[r²SCAN] In2Ti4V2N5 (space group #164): bulk modulus = 190 GPa
[r²SCAN] ZrRhGe2 (space group #55): bulk modulus = 162 GPa
[r²SCAN] GeSb2O7 (space group #15): bulk modulus = 170 GPa
[r²SCAN] Hf3C2N (space group #164): bulk modulus = 256 GPa
[r²SCAN] PdReN2 (space group P63/mmc): bulk modulus = 291 GPa
[r²SCAN] Ru3Zn (space group #12): bulk modulus = 238 GPa
[r²SCAN] LaAuSn (space group #216): bulk modulus = 75 GPa
[r²SCAN] KRh2As2 (space group I4/mmm): bulk modulus = 53 GPa
[r²SCAN+rVV10] Ca6Mg2As2Te5 (space group #166): bulk modulus = 46 GPa
[r²SCAN+rVV10] CaSnSe2 (space group Imma): bulk modulus = 54 GPa
[GGA-PBEsol] HfTi2Ta2C4As (space group #194): bulk modulus = 252 GPa
[r²SCAN] Mg5InTe6 (space group #166): bulk modulus = 49 GPa
[r²SCAN] Sr15GeO16 (space group #160): bulk modulus = 84 GPa
[GGA-PBEsol] PdGe (space group #129): bulk modulus = 146 GPa
[r²SCAN+rVV10] Ag12Cd6Sn4MoSiTe12Se12 (space group #5): bulk modulus = 48 GPa
[GGA-PBEsol] Ta6PdTe (space group #63): bulk modulus = 155 GPa